Simulation summary

[r2SCAN] O_i in an amorphous-Al2O3 stack bounded by Mo(110) electrodes, with 6.2 more O atoms per nm², 3.3 Å deep in the electrode from interface 1, areal density 8.9×10¹³ cm⁻² (remark: one site in one model): shortest bond length of the O atom, to Mo = 2 angstrom, Bader partial charge of O = -1.29 e